DFT results

| Crystal | Case | Functional | Remark | C_Q (e²qQ/h) of ⁷¹Ga [MHz] | Electric field gradient asymmetry parameter |
|---|---|---|---|---|---|
| amorphous InGaZnO4 quenched at 3 K/ps | Ga atom (bonded to 5 O; 3.71 Å from the defect) at interstitial H (charge -1; as H on metal; nearest metals Zn at 1.6 Å, In at 1.8 Å, In at 3.4 Å, In at 3.4 Å and Zn at 3.4 Å) | r2SCAN | such values missed their lab check; a learned potential made the glass; usually not the lowest form at this charge; includes a lasting rearrangement of the glass | -16.7 | 0.73 |